DFT results

We ran r2SCAN meta-GGA on hcp Zn and found that its interband ε2 (0.5 eV) is 0.38, its interband ε2 (0.75 eV) is 3.1, its interband ε2 (1 eV) is 23, its interband ε2 (1.25 eV) is 13, its interband ε2 (1.5 eV) is 22 and its interband ε2 (2 eV) is 56.
When Ca4MgGa3 (P4/mmm, tetragonal) is calculated with r2SCAN meta-GGA, the interband ε2 (0.5 eV) is 62, the interband ε2 (0.75 eV) is 29, the interband ε2 (1 eV) is 18, the interband ε2 (1.25 eV) is 14, the interband ε2 (1.5 eV) is 16 and the interband ε2 (2 eV) is 14.
When Sr6Zn5In (Cmmm, orthorhombic) is calculated with r2SCAN meta-GGA, the interband ε2 (3 eV) is 3.9 and the interband ε2 (5 eV) is 4.9.
We ran r2SCAN meta-GGA on BaPt2Ga3 (Cmcm, orthorhombic) and found that its interband ε2 (0.5 eV) is 51, its interband ε2 (0.75 eV) is 53, its interband ε2 (1 eV) is 40, its interband ε2 (1.25 eV) is 24, its interband ε2 (1.5 eV) is 21 and its interband ε2 (2 eV) is 16.
When LaSc2In2 (P4/mbm, tetragonal) is calculated with r2SCAN meta-GGA, the interband ε2 (0.5 eV) is 73, the interband ε2 (0.75 eV) is 38, the interband ε2 (1 eV) is 29, the interband ε2 (1.25 eV) is 26, the interband ε2 (1.5 eV) is 20 and the interband ε2 (2 eV) is 19.
We ran r2SCAN meta-GGA on CaAg2Sn (Fm-3m, cubic) and found that its interband ε2 (3 eV) is 7.8 and its interband ε2 (5 eV) is 6.3.
We ran r2SCAN meta-GGA on ZrAl2 (P63/mmc, hexagonal) and found that its interband ε2 (3 eV) is 18 and its interband ε2 (5 eV) is 12.
We ran r2SCAN meta-GGA on Zn4Ga3Al (C2/m) and found that its interband ε2 (3 eV) is 11 and its interband ε2 (5 eV) is 2.5.
We ran r2SCAN meta-GGA on AgIn8Ga2 (Immm, orthorhombic) and found that its interband ε2 (3 eV) is 5.0 and its interband ε2 (5 eV) is 1.3.
We ran r2SCAN meta-GGA on ScPd2Pb (Fm-3m, cubic) and found that its interband ε2 (3 eV) is 15 and its interband ε2 (5 eV) is 11.
We ran r2SCAN meta-GGA on La2RhSi (P21/m, monoclinic) and found that its interband ε2 (0.5 eV) is 48, its interband ε2 (0.75 eV) is 33, its interband ε2 (1 eV) is 28, its interband ε2 (1.25 eV) is 23, its interband ε2 (1.5 eV) is 22 and its interband ε2 (2 eV) is 16.
We ran r2SCAN meta-GGA on LaTiPO (P4/nmm, tetragonal) and found that its interband ε2 (0.5 eV) is 4.6, its interband ε2 (0.75 eV) is 13, its interband ε2 (1 eV) is 4.8, its interband ε2 (1.25 eV) is 3.7, its interband ε2 (1.5 eV) is 4.2 and its interband ε2 (2 eV) is 2.4.
When Sc2AlGe2 (P4/mbm) is calculated with r2SCAN meta-GGA, the interband ε2 (0.5 eV) is 33, the interband ε2 (0.75 eV) is 29, the interband ε2 (1 eV) is 22, the interband ε2 (1.25 eV) is 22, the interband ε2 (1.5 eV) is 22 and the interband ε2 (2 eV) is 25.
We ran r2SCAN meta-GGA on SrRu2Si2 (I4/mmm, tetragonal) and found that its interband ε2 (0.5 eV) is 12, its interband ε2 (0.75 eV) is 40, its interband ε2 (1 eV) is 37, its interband ε2 (1.25 eV) is 19, its interband ε2 (1.5 eV) is 13 and its interband ε2 (2 eV) is 12.
We ran r2SCAN meta-GGA on ScHfRuCu (P4mm, tetragonal) and found that its interband ε2 (0.5 eV) is 6.8, its interband ε2 (0.75 eV) is 16, its interband ε2 (1 eV) is 21, its interband ε2 (1.25 eV) is 18, its interband ε2 (1.5 eV) is 19 and its interband ε2 (2 eV) is 16.
We ran r2SCAN meta-GGA on Nb12SnSb3 (Pmmm, orthorhombic) and found that its interband ε2 (0.5 eV) is 83, its interband ε2 (0.75 eV) is 56, its interband ε2 (1 eV) is 41, its interband ε2 (1.25 eV) is 40, its interband ε2 (1.5 eV) is 39 and its interband ε2 (2 eV) is 27.
When Y6Sb2AsTe3 (C2/m, monoclinic) is calculated with r2SCAN+rVV10, the interband ε2 (0.5 eV) is 34, the interband ε2 (0.75 eV) is 12, the interband ε2 (1 eV) is 7.1, the interband ε2 (1.25 eV) is 3.1, the interband ε2 (1.5 eV) is 2.3 and the interband ε2 (2 eV) is 4.3.
When Ta4Mn3Co (Pmmm) is calculated with r2SCAN meta-GGA, the interband ε2 (0.5 eV) is 17, the interband ε2 (0.75 eV) is 15, the interband ε2 (1 eV) is 15, the interband ε2 (1.25 eV) is 21, the interband ε2 (1.5 eV) is 28 and the interband ε2 (2 eV) is 32.
When MnAl2AsO8 (Cmmm, orthorhombic) is calculated with r2SCAN+U, the interband ε2 (3 eV) is 3.0 and the interband ε2 (5 eV) is 4.1.
When HfZrInC (R3m) is calculated with r2SCAN meta-GGA, the interband ε2 (0.5 eV) is 34, the interband ε2 (0.75 eV) is 30, the interband ε2 (1 eV) is 27, the interband ε2 (1.25 eV) is 19, the interband ε2 (1.5 eV) is 15 and the interband ε2 (2 eV) is 15.
When SrCaCuTe3 (Cmcm, orthorhombic) is calculated with r2SCAN+rVV10, the interband ε2 (3 eV) is 1.0 and the interband ε2 (5 eV) is 7.7.
We ran r2SCAN meta-GGA on La2Ir4ZnSn3 (P-4m2, tetragonal) and found that its interband ε2 (0.5 eV) is 42, its interband ε2 (0.75 eV) is 35, its interband ε2 (1 eV) is 22, its interband ε2 (1.25 eV) is 26, its interband ε2 (1.5 eV) is 24 and its interband ε2 (2 eV) is 20.
When La6OsPt2Cl3 (C2/m, monoclinic) is calculated with r2SCAN+rVV10, the interband ε2 (0.5 eV) is 33, the interband ε2 (0.75 eV) is 24, the interband ε2 (1 eV) is 17, the interband ε2 (1.25 eV) is 8.9, the interband ε2 (1.5 eV) is 9.4 and the interband ε2 (2 eV) is 5.1.
We ran r2SCAN meta-GGA on HfNiPdZn (I-4m2, tetragonal) and found that its interband ε2 (3 eV) is 16 and its interband ε2 (5 eV) is 11.